Simulation summary

hybrid DFT (HSE06) gives Sn substituting for Ti in Hf5TiN6 (space group P-6m2) (1 in 4) a density of states within about 0.4 eV of the Fermi energy of 0.206 states/eV per atom. hybrid DFT (HSE06) predicts that V2Pd2C (space group R-3m) has a density of states within about 0.2 eV of the Fermi energy of 0.696 states/eV per atom.